DFT results

Q: What does r²SCAN+rVV10 give for GeSb2Se4 (space group R-3m, #166)?
A: The D_calc is 5.77 g/cm3, the ΔE vs. competing phases is 33 meV per atom and the cohesion energy is 3.17 eV/atom.

Q: What does r²SCAN+D4 give for SbF3 (space group Ama2, #40)?
A: The D_calc is 4.65 g/cm3 and the ΔE vs. competing phases is -80 meV per atom.
As measured, it has a density of 4.379 g/cm³ (orthorhombic, 294 K).

Task: estimate the r²SCAN+rVV10 result for 6R-PbI2.
Answer: D_calc 5.99 g/cm3, ΔE vs. competing phases -731 meV per atom and cohesion energy 2.73 eV/atom
Measurements on PbI2 (P-3m1) find a cohesive energy of 1.97 eV per atom. Measurements on PbI2 (hexagonal (brucite type), P-3m1) find a density of 6.16 g/cm³.

Task: estimate the PBEsol result for RhCuBe2 (space group Fm-3m, #225).
Answer: D_calc 7.72 g/cm3 and electronic DOS g(EF) 0.32 per eV per atom

Task: estimate the r2SCAN result for Sc4N3H (space group R-3m, #166).
Answer: D_calc 4.01 g/cm3, cohesion energy 5.83 eV/atom and electronic DOS g(EF) 0.187 per eV per atom

Task: estimate the r²SCAN+rVV10 result for KZnSn (space group P6_3/mmc, #194).
Answer: D_calc 3.91 g/cm3, ΔE vs. competing phases 166 meV per atom, cohesion energy 2.13 eV/atom and electronic DOS g(EF) 0.44 per eV per atom

Q: What does rev-vdW-DF2 give for SnICl (space group Pnma, #62)?
A: The D_calc is 4.97 g/cm3 and the ΔE vs. competing phases is -7 meV per atom.

Task: estimate the r²SCAN+rVV10 result for stillwellite-type SrBPO5.
Answer: D_calc 3.80 g/cm3, ΔE vs. competing phases -27 meV per atom and cohesion energy 6.21 eV/atom
In experiments on SrBPO5 (P3121), the density is 3.77 g/cm³ (trigonal, experimental density).

Q: What does r²SCAN+rVV10 give for KI2O5F (space group Pc)?
A: The D_calc is 4.11 g/cm3, the ΔE vs. competing phases is 29 meV per atom and the cohesion energy is 3.02 eV/atom.

Q: What does r2SCAN give for NiAuAl4 (space group I4_1/amd, #141)?
A: The D_calc is 6.08 g/cm3, the ΔE vs. competing phases is 37 meV per atom, the cohesion energy is 4.21 eV/atom and the electronic DOS g(EF) is 0.39 per eV per atom.

Q: What does r2SCAN give for HfTiN (space group Cmmm, #65)?
A: The D_calc is 9.64 g/cm3, the ΔE vs. competing phases is 19 meV per atom, the cohesion energy is 6.67 eV/atom and the electronic DOS g(EF) is 0.42 per eV per atom.

Task: estimate the r²SCAN+rVV10 result for K2Ag2SnTe4 (space group Fmm2).
Answer: D_calc 5.39 g/cm3, ΔE vs. competing phases 1 meV per atom and cohesion energy 3.00 eV/atom
Measurements on K2Ag2SnTe4 (tetragonal) find a density of 5.417 g/cm³ (single crystal, calculated from X-ray cell).

Q: What does r²SCAN+rVV10 give for Lu4PNCl4 (space group P-3m1, #164)?
A: The D_calc is 7.07 g/cm3, the ΔE vs. competing phases is 47 meV per atom, the cohesion energy is 5.39 eV/atom and the electronic DOS g(EF) is 0.22 per eV per atom.

Q: What does r²SCAN+rVV10 give for BaAl2TeI6 (space group P1)?
A: The D_calc is 4.29 g/cm3, the ΔE vs. competing phases is 28 meV per atom and the cohesion energy is 3.20 eV/atom.

Task: estimate the r2SCAN result for TiPtSi (space group Pnma, #62).
Answer: D_calc 10.17 g/cm3, ΔE vs. competing phases -128 meV per atom, cohesion energy 6.08 eV/atom and electronic DOS g(EF) 0.14 per eV per atom

Q: What does r2SCAN give for YAgS2 (space group R-3m)?
A: The D_calc is 5.05 g/cm3, the ΔE vs. competing phases is 35 meV per atom and the cohesion energy is 4.76 eV/atom.

Task: estimate the r²SCAN+rVV10 result for La7Ge2As5 (space group Cmmm, #65).
Answer: D_calc 6.12 g/cm3, ΔE vs. competing phases 13 meV per atom, cohesion energy 5.36 eV/atom and electronic DOS g(EF) 0.33 per eV per atom

Task: estimate the PBEsol result for Li3PtSi (space group R3m, #160).
Answer: D_calc 6.00 g/cm3 and electronic DOS g(EF) 0.17 per eV per atom

Q: What does r²SCAN+rVV10 give for Na4CdAs2 (space group R-3m, #166)?
A: The D_calc is 3.02 g/cm3, the ΔE vs. competing phases is 34 meV per atom and the cohesion energy is 2.20 eV/atom.

Task: estimate the r2SCAN result for simmonsite Na2LiAlF6.
Answer: D_calc 3.11 g/cm3, ΔE vs. competing phases 0 meV per atom and cohesion energy 4.70 eV/atom

Q: What does r2SCAN give for AlB2-type YSi2 (spin-unpolarized)?
A: The D_calc is 4.20 g/cm3, the cohesion energy is 5.03 eV/atom and the electronic DOS g(EF) is 0.606 per eV per atom.
Experiment gives YSi2 (hexagonal, P6/mmm) a density of 4.265 g/cm³ (X-ray).

Q: What does r²SCAN+rVV10 give for Li3AlICl5 (space group R3, #146)?
A: The D_calc is 2.36 g/cm3, the ΔE vs. competing phases is 39 meV per atom and the cohesion energy is 3.50 eV/atom.

Q: What does PBEsol give for Pt2In3Al (space group I-42d)?
A: The D_calc is 10.32 g/cm3 and the electronic DOS g(EF) is 0.39 per eV per atom.

Task: estimate the PBE result for Ni2Pt3ZnH2 (space group P4/mmm, #123).
Answer: D_calc 14.61 g/cm3, ΔE vs. competing phases 71 meV per atom, cohesion energy 4.09 eV/atom and electronic DOS g(EF) 0.78 per eV per atom

Q: What does r²SCAN+rVV10 give for CsBiMgSe3 (space group Cmcm, #63)?
A: The D_calc is 5.23 g/cm3, the ΔE vs. competing phases is 22 meV per atom and the cohesion energy is 3.30 eV/atom.

Q: What does PBEsol give for LiCa3N (space group R3m, #160)?
A: The D_calc is 1.76 g/cm3 and the electronic DOS g(EF) is 0.56 per eV per atom.

Q: What does r²SCAN+D4 give for HgBr2 (space group R-3m, #166)?
A: The D_calc is 6.17 g/cm3 and the ΔE vs. competing phases is 26 meV per atom.
In the lab, HgBr2 (orthorhombic, Cmc21) shows a density of 6.11 g/cm³.

Q: What does r2SCAN give for MgTi4N5 (space group Immm, #71)?
A: The D_calc is 4.99 g/cm3, the ΔE vs. competing phases is 7 meV per atom, the cohesion energy is 6.24 eV/atom and the electronic DOS g(EF) is 0.30 per eV per atom.

Q: What does r²SCAN+rVV10 give for Ba2HfO4 (space group I4/mmm, #139)?
A: The D_calc is 7.42 g/cm3, the ΔE vs. competing phases is -8 meV per atom and the cohesion energy is 6.71 eV/atom.

Q: What does PBEsol give for BaTlPb (space group P3m1)?
A: The D_calc is 8.54 g/cm3 and the electronic DOS g(EF) is 0.45 per eV per atom.

Task: estimate the r2SCAN result for RaGa2O4 (space group I-4, #82).
Answer: D_calc 5.87 g/cm3 and cohesion energy 4.99 eV/atom

Q: What does r²SCAN+D4 give for AuC4N3 (space group P2_1/m, #11)?
A: The D_calc is 3.55 g/cm3 and the ΔE vs. competing phases is 595 meV per atom.